Calculated properties

Calculations on a (001) slab of Nb2Co7 (about 12 Å thick, with Cu for the outermost Co) with HSE12s yield a DOS within ~0.2 eV of EF of 0.353 states/eV per atom, a degree of spin polarisation around EF of 22.97 % and a maximum local spin moment of 2.203 Bohr magnetons.
With r²SCAN, we obtain for the (100) surface of Ga4AlP4As (space group I-4m2, no. 119) (7.8 Å film) an E_vac − E_VBM of 5.53 eV.
Calculations on a neutral Au monovacancy (V_{Au}) (12-fold site) in Au7AgGa2Sb2 (space group I4/mmm, no. 139) (24-atom cell) with HSE12s yield a DOS within ~0.4 eV of EF of 0.376 states/eV per atom.
Calculations on EuHBr (space group P4/nmm, no. 129) with r²SCAN yield a computed band gap of 0.43 eV.
With r²SCAN, we obtain for Y4BSeS2 (space group Cmmm, no. 65) an average volume per atom of 21.6 A^3/atom.
Calculations on Hf2Ir2Co2InGa (space group P-4m2, no. 115) with PBEsol+DMFT yield a largest long-lived d-shell local moment in the paramagnetic state of 0.744 Bohr magnetons and a largest equal-time local magnetic moment of any d shell of 1.530 Bohr magnetons.
Calculations on Si at the Sb position (Si_{Sb}) in Y2Sb (space group I4/mmm, no. 139) (1 in 10) with r2SCAN+D3(BJ)-ATM+SOC yield a DOS within ~0.4 eV of EF of 1.006 states/eV per atom.
With MACE-MPA-0 (machine-learned potential), we obtain for a neutral Se monovacancy (V_{Se}) in Sc3Bi2Se (space group C2/m, no. 12) (36-atom cell, from the pure elements) a defect formation energy of 4.28 eV.
With mBEEF, we obtain for Pt6TeSe5 (space group R32) a formation enthalpy of -0.03 eV/atom.
Calculations on Br at the Te position (Br_{Te}) in USbTe (space group P4/nmm, no. 129) (1 in 8) with HSE06 yield a total spin magnetic moment of the cell of 23.64 Bohr magnetons and a maximum local spin moment of 2.701 Bohr magnetons.
Calculations on a freestanding sheet of GeSbSe (space group C2/m, no. 12) (2 layers) with LDA yield an E_vac − E_VBM of 4.73 eV.
Calculations on the (100) surface of Cd2ZnSeTe2 (space group Cmc2_1, no. 36) (19.8 Å film) with LDA (remark: doubtful: it includes the strain energy of another functional's geometry) yield a surface energy per unit area of 0.36 J/m^2.
With PBEsol, we obtain for a neutral Se monovacancy (V_{Se}) (site 2 of 4) in PbCd5S2Se4 (space group Cm, no. 8) (36-atom cell, from the pure elements) a defect formation energy of 2.89 eV.
Calculations on the (110) surface of Sr2RuH6 (space group Fm-3m) (5.3 Å film) with PBEsol yield a surface energy per unit area of 0.71 J/m^2.
Calculations on Zr at the Hf position (Zr_{Hf}) in HfIrRhSn (space group I-4m2, no. 119) (1 in 8) with PBEsol (remark: doubtful) yield a DOS within ~0.4 eV of EF of 0.437 states/eV per atom.
Calculations on the (100) surface of NiAg2Cu4 (space group I4mm, no. 107) (6.9 Å film) with r²SCAN (remark: doubtful: the cells may differ in a second way, such as a distortion that only some of them made, so their differences needn't come from the stated change) yield a surface energy per unit area of 1.59 J/m^2.
With LDA, we obtain for a neutral Se monovacancy (V_{Se}) (site 2 of 3) in wurtz-stannite AgCd2GaSe4 (32-atom cell, from the pure elements) (remark: doubtful: it includes the strain energy of another functional's geometry) a defect formation energy of 3.08 eV.
With r²SCAN, we obtain for the (010) surface of Zr2N2O (space group C2/m, no. 12) (4.3 Å film) a CBM depth below vacuum of 2.21 eV.
With WC, we obtain for the (100) surface of Mg8Bi (space group I4/mmm, no. 139) (14.6 Å film) an E_vac − EF of 2.91 eV.
Calculations on a neutral O vacancy in Ag3O (space group P-31m) (24-atom cell, O-rich) with r2SCAN+D4 yield a defect formation energy of 0.90 eV.
Calculations on the (001) surface of YPo (space group Fm-3m, no. 225) (6.2 Å film) with HSE06 yield a DOS within ~0.2 eV of EF of 0.549 states/eV per atom.
Calculations on V4Pt5Au (space group P4/mmm) with HSE06 (remark: doubtful: it includes the strain energy of another functional's geometry) yield a formation enthalpy of -0.56 eV/atom.
With r²SCAN, we obtain for Ge at the Ga position (Ge_{Ga}) (9-fold site) in Y4PtGa12 (space group Im-3m, no. 229) (1 in 24) an a-axis lattice constant of 8.578 Å, an average bond length at the dopant site (9 nearest neighbors) of 2.872 Å and a relative change in volume per atom of 0.236 %.
With PET-OMat-S (machine-learned potential), we obtain for Co at the Fe position (Co_{Fe}) in ScFeGe (space group P4/nmm, no. 129) (1 in 8) a substitution energy E_sub of -0.27 eV.